Simulation summary

tetragonal V2MoAu(1 0 0) surface (P4/nmm), 9.2 Å film; BEEF-vdW; work function: 4.20 eV
Fe2NiTe2, nanosheet; DFT (PBEsol); work function: 4.18 eV